First-principles data

At the HSE06 level, Mn3Ta2O8 (I41/a) shows a magnitude of the largest Mn magnetic moment within atomic spheres of 4.31 Bohr magnetons.